[scalar-relativistic r²SCAN] pair of neutral Ne and Ba atoms in vacuum, best candidate found for the electronic ground state: HOMO eigenvalue at an interatomic distance of 1.2 Å = -3.12 eV, HOMO eigenvalue at an interatomic distance of 1.3 Å = -3.11 eV, HOMO eigenvalue at an interatomic distance of 1.4 Å = -3.09 eV, HOMO eigenvalue at an interatomic distance of 1.5 Å = -3.07 eV, HOMO eigenvalue at an interatomic distance of 1.6 Å = -3.05 eV, HOMO eigenvalue at an interatomic distance of 1.8 Å = -3.03 eV
[scalar-relativistic r²SCAN] pair of neutral Cu and Re atoms in vacuum, best candidate found for the electronic ground state: HOMO eigenvalue at an interatomic distance of 1.4 Å = -4.52 eV, HOMO eigenvalue at an interatomic distance of 1.5 Å = -3.80 eV, HOMO eigenvalue at an interatomic distance of 1.6 Å = -3.61 eV, HOMO eigenvalue at an interatomic distance of 1.8 Å = -4.03 eV, HOMO eigenvalue at an interatomic distance of 2 Å = -4.14 eV, HOMO eigenvalue at an interatomic distance of 2.2 Å = -4.23 eV